DFT results

1. TcI2F2 in Immm, No. 71: r²SCAN+rVV10 electron band mass 1.70 mₑ
2. CuHg2GaSe4 in I-42m: r²SCAN+rVV10 small-sphere absorption in water over the 400–700 nm range 11 μm²/μm³, small-sphere absorption in water over the 700–1350 nm range 2.3 μm²/μm³
3. Y2Co2Sn2C in C2/m, No. 12: r2SCAN meta-GGA elastic stiffness C46 2.0 GPa
4. Cs2LiCr(CN)6 in P2_1/c, No. 14: r2SCAN meta-GGA average Bader charge of Cs 0.92 e, average Bader charge of Li 0.92 e, average Bader charge of Cr 1.65 e, average Bader charge of C 0.71 e, average Bader charge of N -1.44 e
5. Fr2KV3F12 in R-3, No. 148: r²SCAN+U 3p orbital population per K atom (occupied states) 6.0, occupied K 3p band center relative to the valence band maximum -12.16 eV, 3d orbital population per V atom (occupied states) 2.9, occupied V 3d band center relative to the valence band maximum -2.41 eV, 2p orbital population per F atom (occupied states) 5.6, occupied F 2p band center relative to the valence band maximum -4.73 eV
6. Sc2Hf2Co3 in R-3m, No. 166: r2SCAN meta-GGA (remark: metallic, and in good metals electrons carry most of the heat) B/G 1.81, longitudinal wave speed cL 4.60 km s⁻¹, shear wave velocity 2.59 km s⁻¹, average acoustic velocity 2.88 km s⁻¹, TD 333 K, glass limit of κ_lat 0.82 W/mK
7. ZrMo4 in I4/m: r2SCAN meta-GGA Mo quadrupolar coupling constant CQ (absolute value) 1.58 MHz, highest ν_NQR(Mo) 0.457 MHz
8. GdI2Br in C2/m, No. 12: HSE06 hybrid DFT calculated direct gap Eg^dir 3.70 eV, calculated Eg (with SOC) 3.35 eV